Computed values

HSE06 on r²SCAN geometries gives an O atom (bonded to 3 In at 2.03 to 2.15 Å) in In2O3 with an amorphous structure (no defects, quench #3) (remark: such values missed their lab check; a learned potential made the glass) an oxygen-17 quadrupolar coupling C_Q of 3.90 MHz.

LAK on r²SCAN geometries gives an O atom (bonded to 2 In, 1 Ga and 1 Zn; 2.85 Å from the defect) at an O vacancy (charge 0; the missing O was bonded to 2 In and 2 Zn; nearest metals Zn at 1.5 Å, Zn at 1.9 Å, In at 1.9 Å, In at 2.4 Å and Ga at 3.5 Å) in melt-quenched amorphous InGaZnO4 (quench rate 270 K/ps) (remark: such values missed their lab check; a learned potential made the glass) an oxygen-17 quadrupolar coupling C_Q of -1.69 MHz.